1. Rh2O3(II), (010) facet, 10.3 Å film: PBEsol surface energy σ 1.8 J/m^2
2. La2Sb in Pnma, (001) surface, 5.2 Å film: HSE12 (remark: doubtful: it includes the strain energy of another functional's geometry) surface energy σ 0.9 J/m^2